Computed values

Sc3As2S [Immm], -3% equibiaxial strain in (100) / MS0 / atomic volume: 19.0 A^3/atom